With DFT-r2SCAN, we obtain for an In atom (bonded to 6 O; to 5 O without the defect; 2.77 Å from the defect) at interstitial H (charge -1; as a hydroxyl; nearest metals Zn at 2.4 Å, Ga at 2.5 Å, In at 2.6 Å, In at 2.7 Å and In at 2.8 Å) in amorphous indium gallium zinc oxide with an atomic ratio of In:Ga:Zn = 5:1:3 (remark: such values missed their lab check, which had only other elements; a learned potential made the glass; metals trap two of the electrons, and in HSE06 such forms are almost never as stable as charge +1) a ¹¹⁵In quadrupole coupling C_Q (eQV_zz/h) of 118 MHz and an asymmetry ηQ of the quadrupole coupling tensor of 0.89.

Calculations on Fᵢ in zirconium disilicide (ZrSi₂) (Cmcm) with LAK + defect scattering theory (remark: not checked against measurements; a host atom left its site as it relaxed) yield a Δρ0,avg/c in the dilute limit of 31.5 μΩ cm per at.%.

Calculations on interstitial S in Ir (Fm-3m) with LAK + defect scattering theory (remark: spin-orbit coupling would change it) yield a dilute-limit defect resistivity per at.% of 5.27 μΩ cm per at.%.

Calculations on gaseous TaS⁻ (triplet, anion of: tantalum monosulfide) with ωB97M-V//ωB97X-D3(BJ) (remark: the singlet is spin-contaminated, so the true gap is probably about twice this; spin-contaminated) yield an electronic energy of the singlet state with respect to the triplet state of 0.37 eV.

Calculations on TiO₂ in the anatase structure (biaxially strained (112) film, ε = +3%, space group C2/c) with HSE06 on r²SCAN+rVV10 geometries (remark: not checked against measurements) yield a calculated bandgap energy of 3.63 eV.

With transition-state theory on rev-vdW-DF2//r²SCAN+rVV10, we obtain for the reaction O-H* + Ru(cymene)(chd) → O-Ru(chd)(cymene·H)* (Ru(cymene)(chd) = (1,3-cyclohexadiene)(p-cymene)ruthenium) at a full inhibitor layer of (dimethylamino)trimethylsilane (bound by SiMe3(NMe2) + H* → SiC3H9* + C2H7N; 2.8 per nm²) on amorphous SiO₂ with 4.1 OH/nm² (surface cell area 1.45 nm², p = 10 Pa) (remark: not checked against measurements; from a constrained structure, not a true saddle; includes a rearrangement of the surface; one patch of a glass that a learned potential made; the slab has a lower form; with estimated vibrations) a base-10 logarithm of the unimolecular rate constant from the adsorbed state in s⁻¹ at 250 °C of -32.0.

Calculations on the formation of one Zn adatom and one surface-bound acac ligand from Zn(acac) adsorbed on Co(0001) (acac: acetylacetonate) with harmonic transition-state theory on r²SCAN+rVV10//rev-vdW-DF2 (remark: the same calculation in rev-vdW-DF2 missed its lab check on barriers; the saddle is mainly another motion than the bond's breaking) yield a log10 of the forward rate coefficient in s⁻¹ at 200 °C of 6.5, a log10 of the forward rate coefficient in s⁻¹ at 300 °C of 7.3, a log10 of the forward rate coefficient in s⁻¹ at 400 °C of 7.9 and a common logarithm of the rate constant of the back reaction in s⁻¹ per site, at 300 °C and unit coverages of 7.5.

With DFT-HSE06, we obtain for H_P in indium monophosphide (InP) a shortest H–In separation, defect charge +2 of 2.08 Å, a distance of the H atom from the lattice site, charge +2 of 0.88 Å, a shortest H–In separation, defect charge 0 of 1.95 Å and a distance of the H atom from the lattice site, charge 0 of 1.36 Å.

With ωB97M-V//ωB97X-D3(BJ), we obtain for gaseous RhCl(PF3) (name: chloro(trifluorophosphine)rhodium) a Rh 4d character of the excess-electron orbital in the relaxed anion of 56 %, a Rh 5s character of the excess-electron orbital in the relaxed anion of 32 %, a Cl 3p character of the excess-electron orbital in the relaxed anion of 4 % and an RMS radius of the excess-electron orbital in the relaxed anion of 1.6 Å.

With DFT-r2SCAN, we obtain for an O atom (bonded to 2 Ga and 1 Zn; 3.70 Å from the defect) at an O vacancy holding one H (charge -1; as H on metal; the missing O was bonded to 2 In and 1 Zn; nearest metals In at 1.9 Å, In at 2.0 Å, In at 2.6 Å, Ga at 3.2 Å and Ga at 3.3 Å) in amorphous InGaZnO4 (cooled at 270 K/ps) (remark: not checked against measurements; a learned potential made the glass; metals trap two of the electrons, and in HSE06 such forms are almost never as stable as charge +1; includes a lasting rearrangement of the glass; without the cell's charged background, about 0.2 eV higher per unit of positive charge; with the core hole its sign may differ) an O 1s binding energy shift in the initial-state approximation, relative to the O mean in the pristine film of 0.64 eV and a defect-induced initial-state shift in the O 1s binding energy of the same atom of 0.26 eV.

Calculations on Ti-doped m-Hf₀.₅Zr₀.₅O₂ (P21/c), 6.25 cat% Ti (zero external stress, random alloy modelled by one Hf₁₅Zr₁₅Ti₂O₆₄ SQS) with r²SCAN+rVV10 (remark: not checked against measurements) yield a Hill bulk modulus, BH of 178 GPa and an isotropic aggregate shear modulus, (GV + GR)/2 of 96 GPa.

Calculations on a lone Ir atom on free-standing trigonal-prismatic (1H) monolayer MoS₂ with two O replacing the stacked S pair of one column (saddle-point geometry for through-sheet diffusion) with r²SCAN+rVV10 yield a vertical distance from the sheet midplane of 0.32 Å, a Bader charge on the Ir atom of 0.23 e, a Hirshfeld spin moment of Ir of 0.18 μ_B, a total magnetization of 1 μ_B, a shortest iridium–oxygen distance of 2.16 Å and a shortest iridium–sulfur distance of 2.26 Å.

Calculations on a pair of neutral Zn and Xe atoms in vacuum (lowest-lying state found, measured from the free-atom dissociation limit) with scalar-relativistic PBE0 (remark: not checked against measurements) yield a pair potential V(r) at r = 3.5 Å of 0.064 eV and a pair potential V(r) at r = 3.75 Å of 0.023 eV.

Calculations on Sn₃PdSr (I4mm) (at the r2SCAN equilibrium geometry) with HSE06 + Boltzmann transport with a constant relaxation time (remark: the same calculation in r2SCAN missed its lab check on Hall coefficients for a constant mean free path; a component's sign depends on the scattering that is assumed) yield an ordinary Hall coefficient R0 at 295 K in a weak field parallel to a (negative for electron-like carriers) of 3.14 ×10⁻¹⁰ m³/C, a normal Hall coefficient at 295 K in a weak magnetic field parallel to c (negative for n-type conduction) of 5.36 ×10⁻¹⁰ m³/C and a direction-averaged ordinary low-field Hall coefficient RH at 295 K (negative for electrons) of 3.88 ×10⁻¹⁰ m³/C.

With PBEsol ΔSCF on r²SCAN+rVV10 geometries, we obtain for a surface Si atom (bonded to H and 2 Si, and to O of the adsorbate; level with the adsorbate-free surface's top heavy atom) beside reacted MoO2Cl2 (split into Cl2HMoO (with H from the slab, on Si) and O (on Si)) on H/Si(100)-(2×1) (1 ML, one H per dimer atom) (adsorbate coverage of 0.85 per nm²) (remark: its lab check passed, but had no case like this; other products may be lower) a Si 2p3/2 binding energy (referenced to the vacuum level of the adsorbate-free surface, calibrated to one measured line) of 104.91 eV and a Si 2p3/2 chemical shift referenced to the substrate's own Si 2p3/2 line of 0.92 eV.

With ωB97M-V/SMD//B3LYP-D4, we obtain for the aqueous cleavage of the Si-Si bond of SiH2(OH)-SiH2OH (a cluster model of silicon) by water (3 further explicit waters, in pure water, associative path) (remark: this method missed its lab check) an electronic energy of the reactant complex relative to the isolated reactants of -41.8 kJ/mol, a TS1 electronic energy relative to infinitely separated reactants (Si-O bond forming, 2 H transfers) of 36.9 kJ/mol, an electronic energy of intermediate 1 (adduct) referenced to the infinitely separated reactants of 33.7 kJ/mol, a relative electronic energy of TS2 (Si–Si scission, separated reactants = 0) of 59.3 kJ/mol, a relative electronic energy of the second intermediate (bond cleaved, new group at the center, separated reactants set to zero) of 21.9 kJ/mol and a ΔE(TS3) vs. separated reactants (3 H transfers) of 34.3 kJ/mol.

With rev-vdW-DF2, we obtain for the reaction Ta(N(CH3)2)5(g) + 2 SiCl4(g) + 3/2 H2(g) → TaSi2(s) + 5 HCN(g) + 5 CH4(g) + 8 HCl(g) (remark: this method missed its lab check, putting depositions too far uphill) an electronic energy change of the reaction, ΔE of 12.06 eV, a ΔG_rxn (200 °C, each gas at 1 bar) of 1.13 eV, a ΔG_rxn (300 °C, each gas at 1 bar) of -0.87 eV and a ΔG_rxn (400 °C, each gas at 1 bar) of -2.88 eV.

With DFT-r2SCAN, we obtain for the Al-O pair (Al on Si's site and O off-centre on a vacant Ni site) in nickel monosilicide (NiSi) (Pnma) (MnP structure, supercell of 96 sites, solute–solute distance 1.81 Å, site-to-site distance 2.36 Å, no shared host neighbours, O with 2 Si neighbours) (remark: not checked against measurements; may include binding to the vacancy beside O) a binding energy (positive for attraction) of 0.330 eV.

Calculations on a Ga atom (bonded to 4 O; 3.97 Å from the defect) at an O vacancy (charge +2; the missing O was bonded to 1 In and 2 Ga; nearest metals Ga at 2.0 Å, In at 2.4 Å, Ga at 2.5 Å, Ga at 3.4 Å and Ga at 3.7 Å) in amorphous InGaO_x (In/Ga = 1/5) with DFT-r2SCAN (remark: such values missed their lab check; a learned potential made the glass; the structure isn't a minimum in HSE06; includes a lasting rearrangement of the glass) yield a nuclear quadrupole coupling constant C_Q of ⁷¹Ga of 13.2 MHz and an asymmetry ηQ of the quadrupole coupling tensor of 0.42.

With r²SCAN+rVV10//rev-vdW-DF2, we obtain for Ru(dmpd)2 adsorbed on Ru(0001) precovered with 7.5 NH per nm² (1.59 nm² cell, dmpd: 2,4-dimethylpentadienyl) (remark: the same calculation in rev-vdW-DF2 missed its lab check on clean surfaces) a chemisorption or physisorption energy (negative if bound) of -0.54 eV.

With PBEsol (partly with r²SCAN force constants) + T-matrix, we obtain for O_P in gallium monophosphide (GaP) (defect charge of +1) (remark: not checked against measurements; the defect's scattering is probably a little low; a weak resonance can come from the cell's size; rough, as an atom is too loosely held to be harmonic) a resonance frequency for phonon scattering of 1.3 THz.

With r²SCAN-D4//ωB97X-D3(BJ), we obtain for the gas-phase dissociation InMe2(NCO) → InMe2 + NCO (remark: not checked against measurements) a bond dissociation energy (BDE) at 0 K of 4.02 eV.

With DFT-PBEsol, we obtain for wurtzite AlN with Cr on 50% of the cation sites (stress-free, one quasi-random Al24Cr24N48 cell) (remark: not checked against measurements; an electronic state is unsure) an a lattice parameter of 3.139 Å and a unit-cell dimension along the c axis of 4.960 Å.

Calculations on the reactant complex of the gas-phase oxidative addition RuCl4 + NH3 → RuH(NH2)Cl4 (singlet) with ωB97M-V//ωB97X-D3(BJ) (remark: not checked against measurements; a ground state's spin is unsure) yield an enthalpy at 298 K with respect to the infinitely separated reactants of -111.4 kJ/mol.